Simulation summary

an isolated pair of neutral Be and Sb atoms (lowest electronic state found) was studied in scalar-relativistic r2SCAN, where its E_HOMO at R = 0.9 Å equals -6.87 eV, its E_HOMO at R = 1 Å equals -6.73 eV, its E_HOMO at R = 1.1 Å equals -6.59 eV, its E_HOMO at R = 1.2 Å equals -6.33 eV, its E_HOMO at R = 1.3 Å equals -6.03 eV and its E_HOMO at R = 1.4 Å equals -5.75 eV. a single interstitial Cu atom in a-La₂Si₂O₇ (charge +2, Fermi level at mid-gap, mean over cells' lowest sites) was studied in r2SCAN+rVV10 on r2SCAN geometries (remark: not checked against measurements; a learned potential made the glass), where its E_sol vs. bulk Cu equals 1.27 eV and its solution energy referenced to the isolated Cu atom equals -2.86 eV. an isolated neutral Sn–Te atom pair (lowest electronic state found, relative to the separate atoms) was studied in scalar-relativistic ωB97M-V (remark: not checked against measurements), where its interaction energy at a separation of 0.35 Å equals 9507.7 eV, its interaction energy at a separation of 0.4 Å equals 6645.1 eV, its interaction energy at a separation of 0.45 Å equals 4828.6 eV, its interaction energy at a separation of 0.5 Å equals 3583.6 eV, its interaction energy at a separation of 0.6 Å equals 2032.3 eV and its interaction energy at a separation of 0.7 Å equals 1191.4 eV. Within DFT (r2SCAN), rock salt AlN with Lu on 33.3% of the cation sites (stress-free, one quasi-random Al32Lu16N48 cell) (remark: not checked against measurements) is found to have an a-axis lattice constant of 4.344 Å.